First-principles data

Er3Ag2Ga9 (space group Immm), (121) surface | DFT-r2SCAN | γ_surf 1.0 J m⁻²